Computed values

DFT-r2SCAN run on MgCu2Au5 [P4/mmm] finished: E_f = -0.23 eV/atom
DFT-r2SCAN run on cubic Sr2CoTiO6 [Fm-3m, #225] finished: E_f = -2.70 eV/atom
DFT-PBE run on hexagonal Ti4Fe3 [P6/mmm, #191] finished: E_f = -0.22 eV/atom
DFT-r2SCAN run on rhombohedral Ca2Ir3Zn14 [R-3m, #166] finished: E_f = -0.33 eV/atom